First-principles data

1. O(2×2)/Ru(0001) surface with hcp-site O at 1/4 ML coverage, S atom (bonded to 3 Ru of the surface) of reacted COS (split into CO (on Ru) and S (on Ru)), at a coverage of 0.99/nm²: PBEsol ΔSCF on r2SCAN+rVV10 geometries (remark: its lab check passed, but had no case like this; other products may be lower) S 2p3/2 core-level binding energy relative to E_F (calibrated against one experimental peak) 161.62 eV